DFT results

- Ru4Ge3Sn (R3, rhombohedral): r2SCAN+rVV10 (remark: doubtful: the gap is so narrow that the bands may be crossed or inverted) theoretical bandgap 0.11 eV
- RuCo3Ni (R3m, rhombohedral): PET-OMat-S (machine-learned potential) min. optical phonon freq. at Γ (imag. as negative) 84.05 cm^-1